Computed values

[GGA-PBEsol] InB4P3As2 in R3m, 1.5 GPa: D(E) averaged from about 0.2 eV below to about 0.2 eV above EF = 0.173 states/eV per atom